Simulation summary

* Nb (Im-3m), Ru migration by the interstitial mechanism: optB86b-vdW on r2SCAN geometries (remark: the same calculation in r2SCAN missed its lab check) highest transition-state energy, with the substitutional dopant as the zero of energy 3.74 eV
* Ta (P42/mnm), Cu migration by the interstitial mechanism: PBEsol on r2SCAN geometries (remark: the same calculation in r2SCAN missed its lab check) highest transition-state energy, with the substitutional dopant as the zero of energy 3.16 eV